{"formula": "hexagonal CaAlSn", "sg": "P-6m2", "xc": "r2SCAN", "net spin moment [μB/atom]": 0.0}
{"formula": "rhombohedral Ag3AsBr6", "sg": "R-3", "xc": "r2SCAN", "net spin moment [μB/atom]": 0.0}
{"formula": "cubic BaInO3", "sg": "Pm-3m", "xc": "r2SCAN", "net spin moment [μB/atom]": 0.2}
{"formula": "rhombohedral AcThPTe", "sg": "R3m", "xc": "r2SCAN", "net spin moment [μB/atom]": 0.0}
{"formula": "monoclinic Tl2Ac2SnTe5", "sg": "Cm", "xc": "r²SCAN+rVV10", "net spin moment [μB/atom]": 0.0}
{"formula": "orthorhombic KNb3Sn2Bi2", "sg": "Fmmm", "xc": "r2SCAN", "net spin moment [μB/atom]": 0.0}
{"formula": "orthorhombic ZnGeN2", "sg": "Pna21", "xc": "r²SCAN+rVV10", "net spin moment [μB/atom]": 0.0}
{"formula": "tetragonal LiYSb2", "sg": "P4/nmm", "xc": "r2SCAN", "net spin moment [μB/atom]": 0.0}
{"formula": "tetragonal LuAg4Zn2", "sg": "I4/mmm", "xc": "r2SCAN", "net spin moment [μB/atom]": 0.0}
{"formula": "triclinic AuIBr2Cl2", "sg": "P-1", "xc": "rev-vdW-DF2", "net spin moment [μB/atom]": 0.0}
{"formula": "Pd3P", "sg": "Pnma", "xc": "r2SCAN", "net spin moment [μB/atom]": 0.0}
{"formula": "TlRaLaBr6", "sg": "P-6", "xc": "r²SCAN+rVV10", "net spin moment [μB/atom]": 0.0}